corundum-type Ga2O3, Na-for-Ga substitution; HSE06 hybrid DFT (remark: this charge state isn't settled); nearest-neighbour Na–O distance, charge state +4 2.04 Å; Na dopant offset from the lattice site at q = +4 0.49 Å